Calculated properties

[rev-vdW-DF2] Bi2Sb2Te3 (R-3m, No. 166): average volume per atom = 33.4 Å³ per atom
[DFT-HSE06] caesium lithium tungstate (P63, No. 173): magnetization M = 0.00 μ_B/atom
[DFT-r2SCAN] LiBi3O4Br2 (Amm2): largest squared coupling factor of the longitudinal thickness mode = 5.6 %, largest d_33 over all crystal orientations = 11.1 pC/N, highest longitudinal piezoelectric stress constant = 0.63 C m⁻², highest longitudinal piezoelectric g constant = 79.1 mV m/N, hydrostatic piezoelectric coefficient d_h = 14.2 pC/N, maximum shear piezoelectric coefficient = 13.3 pC/N
[DFT-r2SCAN] Ba2P2Se6 (P21/c): optical permittivity ε_opt = 5.68
[DFT-HSE06] AgSbSe2 (Cmc21): computed direct band gap = 1.59 eV
[r2SCAN+rVV10] CsAsO2 (P212121): As EFG V_zz = -31.04 10²¹ V/m², η_Q(As) = 0.39, As-75 NQR line position = 119.7 MHz, nuclear quadrupole coupling constant (NQCC) of ⁷⁵As = 233.4 MHz
[r2SCAN+rVV10] PtPb4 intermetallic (P4/mcc, No. 124): magnetization M = 0.00 μ_B/atom
[r2SCAN, of the electrons alone, at long wavelengths] BeP2O6 (Cc): double refraction = 0.032, index of refraction = 1.447
[r2SCAN, of the electrons alone, at long wavelengths] tristrontium tungstate (P21/c, No. 14): index of refraction = 1.978, double refraction = 0.027
[DFT-r2SCAN] potassium strontium antimonide KSrSb (P4/nmm, No. 129): computed direct band gap = 1.07 eV
[DFT-r2SCAN] rubidium bismuth fluoride RbBiF4 (Cmc21, No. 36) (remark: or more): maximum directional electron effective mass = 50 m0, effective hole mass m_h* along the direction of largest mass = 50 m0
[r2SCAN, with a core hole] neodymium gold arsenide NdAuAs2 (Pnma, No. 62), element: Au: mean E_B(Au 4f7/2) with the core hole included = 84.30 eV, range of Au 4f7/2 core-level binding energies across sites = 0.00 eV
[DFT-r2SCAN] Tl2CdAs2Te5 (R3m): calculated density = 6.80 g/cm3, formation energy with respect to competing phases = 49 meV/atom, cohesive energy = 2.42 eV atom⁻¹
[r2SCAN+rVV10] MnO(H2AsO4)(OH) (P21, No. 4) (remark: the magnetic order is undecided): magnetization M = 0.27 μ_B/atom
[DFT-PBEsol] LaLuCd2 intermetallic (Fm-3m, No. 225): logarithmically averaged phonon energy ħω_log = 7.2 meV, clean-limit London penetration depth = 78 nm, clean-limit coherence length = 107 nm, Fermi-surface variation of the superconducting energy gap Δ = 76 %, λ × mean-squared phonon energy = 63 meV²
[r2SCAN+rVV10] magnesium platinum iodide MgPtI6 (P-31m, No. 162): formation energy = -0.52 eV atom⁻¹